1. Nb3Si [I-4, #82], dilute Ga solute: r2SCAN meta-GGA (remark: it replaces Si) heat of solution at saturation 0.41 eV, change of volume 2.1 Å³ per solute atom
2. ordered In0.25Ga0.75N [Cm, #8], C on the N site (C_{N}), on the 2a site, fractional coordinates 0.69, 0, 0.69: HSE06 hybrid DFT (remark: further charges may be stable) transition level above valence band (0/-1) 0.58 eV, transition level below conduction band (0/-1) 1.60 eV
3. TlBiTe2 [R-3m, #166], Bi self-interstitial (Bi_{i}): r2SCAN+rVV10 with HSE06 band edges (remark: further charges may be stable) zero phonon line (electron capture at charge +3) 0.36 eV, relaxation energy (electron capture at charge +3) 0.40 eV, mean phonon energy (electron capture at charge +3) 6 meV, lower bound on the Huang Rhys factor (electron capture at charge +3) 71.2, classical barrier to nonradiative capture (electron capture at charge +3) 0.00 eV
4. Ba3Ru2O9 [R-3c, #167], (10-11) slab, outermost layer O (out of BaO2), subsurface BaO (out of BaO2) and O: r2SCAN meta-GGA surface energy 0.66 J/m²
5. MgHg4Te5 [I-4m2], (100) surface, ending in MgHg4Te5 over MgHg4Te5: r2SCAN+rVV10 outer atoms move out from slab middle (Mg) -0.55 Å, outer atoms move out from slab middle (Hg) -0.63 Å
6. HgCd7Te8 [F-43m], La on Hg's site, in the growth that favours it most: r2SCAN+rVV10 with HSE06 band edges formation energy with Fermi level in mid gap 1.54 eV
7. Ba3YB9O18 [P63/m, #176], neutral O vacancy (V_{O}), 12i, frac. coords. 0.12 0.62 0.58, μ_O at the O-rich limit: r2SCAN meta-GGA unrelaxed formation energy 6.98 eV, change of net moment 0.0 μB
8. BaZn2P2 [I4/mmm, #139], (101) slab, outermost layer a half-occupied layer of Ba, subsurface Zn: r2SCAN meta-GGA outer atoms move out from slab middle (Ba) -0.37 Å
9. rock salt MgO, Ti–vacancy defect pair (Ti_{Mg}–V_{O}): HSE06 hybrid DFT binding energy (positive if they attract) (Ti_Mg(+2) + v_O(+1) → Ti_Mg–v_O(+3)) -0.94 eV, binding energy (positive if they attract) (Ti_Mg(+1) + v_O(+1) → Ti_Mg–v_O(+2)) -0.37 eV, binding energy (positive if they attract) (Ti_Mg(+1) + v_O(0) → Ti_Mg–v_O(+1)) 0.25 eV, binding energy (positive if they attract) (Ti_Mg(0) + v_O(0) → Ti_Mg–v_O(0)) 0.59 eV, binding energy (positive if they attract) (Ti_Mg(0) + v_O(0) + e⁻ → Ti_Mg–v_O(-1)) 0.85 eV
10. spinel Y2MgS4 [Fd-3m], Ni on Mg's site: r2SCAN with HSE06 band edges zero phonon line (electron capture at charge +1) 2.26 eV, relaxation energy (electron capture at charge +1) 0.53 eV, mean phonon energy (electron capture at charge +1) 35 meV, lower bound on the Huang Rhys factor (electron capture at charge +1) 15.2, classical barrier to nonradiative capture (electron capture at charge +1) 1.43 eV, emission peak if radiative (electron capture at charge +1) 1.73 eV
11. brookite TiO2 [Pbca], (010) surface, ending in O over Ti: r2SCAN meta-GGA outer atoms move out from slab middle (O) -0.09 Å
12. DyAl3Cl12 [P3112], Mg on Al's site, site 3b at 0.93 0.07 5/6: r2SCAN+rVV10 with HSE06 band edges (remark: further charges may be stable) zero phonon line (electron capture at charge 0) 3.93 eV, relaxation energy (electron capture at charge 0) 2.37 eV, mean phonon energy (electron capture at charge 0) 28 meV, lower bound on the Huang Rhys factor (electron capture at charge 0) 85.3, classical barrier to nonradiative capture (electron capture at charge 0) 0.25 eV, emission peak if radiative (electron capture at charge 0) 1.55 eV